Computed values

At the GGA-PBEsol level, TiCrMnC in P4/nmm shows a shear modulus of 129 GPa and a Young's modulus E of 322 GPa.
At the r2SCAN meta-GGA level, Ba4PbC3 in C2/m shows a shear modulus of 12 GPa and a Young's modulus E of 32 GPa.
At the r2SCAN meta-GGA level, Fe14CoGe in Cmmm shows a shear modulus of 74 GPa and a Young's modulus E of 195 GPa.
According to r2SCAN meta-GGA, RaMn2N2 in I-4m2 has a shear modulus of 52 GPa and a Young's modulus E of 133 GPa.
At the r2SCAN meta-GGA level, RhSCl in P63mc shows a shear modulus of 16 GPa and a Young's modulus E of 39 GPa.
At the r2SCAN meta-GGA level, Ti4Mn4Al in I4mm shows a shear modulus of 58 GPa and a Young's modulus E of 147 GPa.
At the r2SCAN meta-GGA level, V2O in C2/m shows a shear modulus of 134 GPa and a Young's modulus E of 318 GPa.
According to r2SCAN meta-GGA, AlF3 in Pm-3m has a shear modulus of 84 GPa and a Young's modulus E of 210 GPa.